Simulation summary

| compound | symmetry | system | theory | remark | result |
|---|---|---|---|---|---|
| MoHf2 | P-3m1, no. 164 | - | BEEF-vdW | - | lowest optical phonon frequency at Γ (imaginary shown as negative) 25.70 cm⁻¹ |
| ZnSr2Si | Amm2, no. 38 | - | r2SCAN | - | cell volume per atom 29.7 Å^3/atom |
| AlBiCaO4 | C2/m, no. 12 | - | r2SCAN | doubtful: two programs disagree under PBEsol | c 8.010 angstrom |
| NbGaO4 | Cmcm, no. 63 | - | PET-MAD-S 1.6 (machine-learned potential) | - | lowest optical phonon frequency at Γ (imaginary shown as negative) 123.7 cm⁻¹ |
| Sn2CdSe2Te | P3m1, no. 156 | - | r2SCAN | - | cell volume per atom 27.6 Å^3/atom |
| LaYSi2 | Amm2, no. 38 | - | r2SCAN | - | electron-phonon coupling parameter 0.379; conduction-electron mean free path at room temperature 4.578 nm |
| IrPbNaH6 | P3m1, no. 156 | - | r2SCAN | - | electron effective mass m* 0.65 m0 |
| LaTlSTe | R3m, no. 160 | - | WC | doubtful | electron effective mass m* 1.14 m0 |
| ordered Na0.5Li1.5Te | P-4m2, no. 115 | - | PBEsol | - | lowest optical phonon frequency at Γ (imaginary shown as negative) 65.35 cm⁻¹; orientationally averaged electronic relative permittivity εr,∞ 4.860; static refractive index n(0) averaged over directions 2.205; signed birefringence (nε − nω) -0.004 |
| Sr3Na3P2Sb | P-62m, no. 189 | - | HSE06 | - | calculated band gap 1.54 eV |
| GaAl2N2As | P3m1, no. 156 | - | PBEsol | - | lowest optical phonon frequency at Γ (imaginary shown as negative) 69.00 cm⁻¹ |
| In2AlP2As | Cm | at 1 GPa | SevenNet-0+D3(BJ) (machine-learned potential) | without LO-TO splitting | highest-frequency Γ mode without LO–TO splitting 397 cm⁻¹ |
| Mg4NaSb3 | R-3m, no. 166 | - | AK13 | - | electron effective mass m* 0.38 m0 |
| NbTi3CN3 | P4mm, no. 99 | - | HISS | - | electronic density of states near the Fermi level (within about 0.2 eV) 0.289 states/eV per atom |
| Zn2Ag3Ca | Cmmm, no. 65 | - | optB88-vdW | - | electronic density of states near the Fermi level (within about 0.2 eV) 0.422 states/eV per atom |
| ScZnAsSe | R3m, no. 160 | - | PET-OMat-S (machine-learned potential) | - | Hill-averaged shear modulus GH 12.26 GPa; Young's modulus (Voigt–Reuss–Hill average) 34.03 GPa; elastic stiffness constant C11 65.62 GPa; elastic stiffness constant C12 38.35 GPa; elastic stiffness constant C13 40.32 GPa; elastic stiffness constant C33 95.38 GPa |